DFT results

At the DFT-r2SCAN level, monoclinic Au3SrSi2 (C2/m, #12) shows an interband ε2 (3 eV) of 9.4 and an interband ε2 (5 eV) of 7.1.
According to r2SCAN+rVV10 shifted to the HSE06 gap, orthorhombic InYTe2 (Pmmn, #59) has a refractive index at 589 nm (along a) of 4.36, a refractive index at 589 nm (along b) of 5.08 and a refractive index at 589 nm (along c) of 4.43.
At the r2SCAN+rVV10 shifted to the HSE06 gap level, monoclinic C6H16Cl2GeN8 (C2/c, #15) shows an onset of direct absorption at 1 per μm of 4.44 eV, a calculated onset above band gap of 0.07 eV, an onset of direct absorption at 10 per μm of 4.91 eV, a direct absorption at 589 nm of 0.00 per μm and an efficiency of an ideal solar cell 0.5 μm thick by direct absorption of 0.0 %.
At the r2SCAN+rVV10 level, Zn3AsBr3 (Pm) shows a distance to the next valence band of 0.58 eV.
According to r2SCAN+rVV10, monoclinic UAcRb2Te4 (P2/m, #10) has an electron mass (along b) of 0.42 m_e, an electron mass (at 8° from a) of 0.49 m_e and an electron mass (at 8° from the normal to the ab plane) of 0.78 m_e.
At the DFT-r2SCAN level, SrAgSn2 (Cmcm) shows a resistivity times mean free path along worst axis of 28.2 ×10⁻¹⁶ Ω m².
At the GW (G0W0@r2SCAN) level, tetragonal Hf2Ba3O7 (I4/mmm, #139) shows a calculated band gap of 5.7 eV.
At the DFT-HSE06 level, monoclinic Al(NO3)3·6H2O (C2/c, #15) shows a calculated band gap of 5.7 eV.
According to DFT-r2SCAN, LaCuSnS3 (P21/m) has an energy above hull of 77 meV/atom, a cohesive energy of 4.55 eV/atom, a density of 4.66 g/cm³ and a formation energy with spin-orbit coupling of -1.222 eV/atom.
At the DFT-r2SCAN level, monoclinic Cu2Pd4Ti3 (C2/c, #15) shows a nearest neighbours (Cu–Cu) of 2.55 Å, a nearest neighbours (Pd–Cu) of 2.60 Å, a nearest neighbours (Ti–Cu) of 2.60 Å and a nearest neighbours (Ti–Pd) of 2.61 Å.
At the DFT-r2SCAN level, rhombohedral Sn3MnNa4S8 (R-3m, #166) shows a states at the Fermi level per eV per atom of its element (Mn 3d) of 0.16, a states at the Fermi level per eV per atom of its element (Sn 5s) of 0.51, a states at the Fermi level per eV per atom of its element (Sn 5p) of 0.023 and a states at the Fermi level per eV per atom of its element (S 3p) of 0.29.
According to DFT-r2SCAN, hexagonal Zn9Au6Ca2 (P6/mmm, #191) has a field gradient Vzz (Ca) of 3.63 ×10²¹ V/m², a field gradient's asymmetry (Ca) of 0.00, a quadrupole coupling size (Ca) of 3.58 MHz and a highest NQR line (Ca) of 0.767 MHz.
At the r2SCAN+rVV10 level, triclinic C28H40Cl4N2Nb (P1, #1) shows a hole mass (at 3° from a) of 7.6 m_e.
At the DFT-r2SCAN level, tetragonal Ga5Ni (I4/mcm, #140) shows a states at the Fermi level per eV per atom of its element (Ni 3d) of 0.28, a states at the Fermi level per eV per atom of its element (Ga 4s) of 0.064 and a states at the Fermi level per eV per atom of its element (Ga 4p) of 0.12.
According to r2SCAN+rVV10, trigonal Sr2RaSe3 (P-3m1, #164) has a hole mass (in the ab plane) of 0.91 m_e and a hole mass (along c) of 0.86 m_e.
According to r2SCAN+U shifted to the HSE06 gap, cubic CrLi4F7 (F-43m, #216) has a refractive index at long wavelengths of 1.38, an electronic permittivity of 1.91, a refractive index at 589 nm of 1.39, a Abbe number of 78, an onset of direct absorption at 1 per μm of 8.13 eV and a calculated onset above band gap of 2.45 eV.